formula & symmetry & case & method & remark & result \\
\hline
GeOF$_2$ & #62 & - & DD-RSH-CAM with spin-orbit coupling & - & calculated DD-RSH-CAM direct–fundamental gap difference E$_g$,dir − E$_g$ 0.00 eV \\
VW2Ga2B4 & Immm & neutral Ga vacancy, Ga-rich & DFT-r2SCAN & - & defect formation enthalpy ΔH$_f$ -0.41 eV \\
Si$_5$C$_4$ & #115 & - & DFT-r2SCAN & - & calculated energy band gap 1.42 eV \\
Ge$_2$SiO$_6$ & #72 & - & DFT-HSE06 & - & formation energy from the elements -2.07 eV atom⁻¹ \\
ScNdCs$_2$S$_4$ & #13 & - & r2SCAN+rVV10 & - & G-modulus 28 GPa; Young's modulus (Y) 70 GPa \\
GaVSi7O18 & P1 & - & r2SCAN+rVV10 & - & G-modulus 36 GPa; Young's modulus (Y) 81 GPa \\
Zr$_2$LiN$_3$ & #12 & - & DFT-r2SCAN & - & formation energy from the elements -1.66 eV atom⁻¹ \\
Sn$_8$Ti$_{13}$N$_7$ & #166 & - & DFT-r2SCAN & the magnetic order is undecided & net spin moment 0.03 Bohr magnetons per atom \\